The (11-1) surface of BaAgAsS3 (C2/m) (ending in half a plane of S over As, from the bulk band edges) was studied in r2SCAN+rVV10, where its conduction band minimum below the vacuum level equals 4.86 eV.

Within HSE06, ordered Mg0.5Zn0.5SiAs2(001) surface (I-4, no. 82) (a half-occupied layer of As termination above MgSi, from the bulk band edges) is found to have a conduction band minimum below the vacuum level of 3.85 eV.

Within HSE06, MgSiP2(010) surface (Pna21, no. 33) (P termination above MgSi, from the bulk band edges) is found to have a conduction band minimum below the vacuum level of 3.28 eV.

MoBaO4(001) surface (C2/m, no. 12) (BaO2 (out of BaO3) termination above 2 O, from the bulk band edges) was studied in HSE06, where its conduction band minimum below the vacuum level equals 1.98 eV.

Mn2Sr2BaSi4O14(100) surface (C2, no. 5) (a half-occupied layer of BaMn2 termination above 2 O, from the bulk band edges) was studied in r2SCAN+U, where its conduction band minimum below the vacuum level equals 2.44 eV.

C20H26CoF8N4O10(001) surface (P-1, no. 2) (F (out of CFH) termination above F (out of FH2), a half-occupied layer of H and C2O2, from the bulk band edges) was studied in HSE06, where its conduction band minimum below the vacuum level equals 1.96 eV.

As measured, MoO3 (Pnma) has an electron affinity of 6.4 eV. Within r2SCAN, the (110) surface of MoO3 (Cmcm) (ending in O over Mo, from the bulk band edges) is found to have a conduction band minimum below the vacuum level of 6.05 eV.

Within r2SCAN+U, the (10-12) surface of FePtSbO6 (P-31c) (ending in 2 O over 2 O and PtSb, from the bulk band edges) is found to have a conduction band minimum below the vacuum level of 5.51 eV.

wurtzite-derived BeSiN2(010) surface (BeSiN2 termination above BeSiN2, from the bulk band edges) was studied in r2SCAN, where its conduction band minimum below the vacuum level equals 1.25 eV.

PtAgTeO6(112) surface (C2/c, no. 15) (2 O termination above 2 O and PtTe, from the bulk band edges) was studied in HSE06, where its conduction band minimum below the vacuum level equals 6.14 eV.

BaAl2O7B2(0001) surface (R32, no. 155) (a half-occupied layer of Ba termination above O3B, from the bulk band edges) was studied in r2SCAN, where its conduction band minimum below the vacuum level equals -0.84 eV.

Within HSE06, ordered MgSn0.5Si0.5As2(001) surface (I-4, no. 82) (a half-occupied layer of As termination above MgSn, from the bulk band edges) is found to have a conduction band minimum below the vacuum level of 3.73 eV.

CaCO3(001) surface (P-1, no. 2) (O termination above O and CaC, from the bulk band edges) was studied in HSE06, where its conduction band minimum below the vacuum level equals 0.62 eV.

ZnBa2S3(100) surface (Pnma, no. 62) (Ba termination above S (out of ZnS), a half-occupied layer of Ba, S, Zn (out of ZnS) and S, from the bulk band edges) was studied in r2SCAN+rVV10, where its conduction band minimum below the vacuum level equals 0.56 eV.

Within r2SCAN+rVV10, Sr5As2OS(110) surface (P4/mmm, no. 123) (a half-occupied layer of Sr termination above Sr3As2OS, from the bulk band edges) is found to have a conduction band minimum below the vacuum level of 0.97 eV.

Within HSE06, the (10-12) surface of LaScTeO6 (P-31c) (ending in O over 2 O, from the bulk band edges) is found to have a conduction band minimum below the vacuum level of 2.82 eV.